gas-phase reaction BH2N(CH3)2 → BH2N(CH2)(CH3) + H by r²SCAN-D4//PBE0-D3(BJ) (remark: not checked against measurements) => ΔH_rxn at 298 K 369.0 kJ mol⁻¹
the gas-phase reaction SiFI3 → SiFI + I2 by r²SCAN-D4//PBE0-D3(BJ) (remark: not checked against measurements) => ΔH_rxn at 298 K 296.2 kJ mol⁻¹